{"formula": "O vacancy with 2 N in place of 2 O beside it near the interface of orthorhombic HfO2(100) on amorphous SiO2", "case": "0.3 Å deep in the o-phase HfO2, relative to interface 1", "xc": "DFT (r2SCAN)", "remark": "one site in one model; a metastable level in HSE06; the defect moves or rebonds away from this site; includes a wider rearrangement of the stack; the same calculation in HSE06 missed its lab check", "transition level above valence band of orthorhombic HfO2 (+2/+1) [eV]": 0.87, "transition level above valence band of orthorhombic HfO2 (+1/0) [eV]": 0.97, "transition level above valence band of orthorhombic HfO2 (-1/-2) [eV]": 3.90}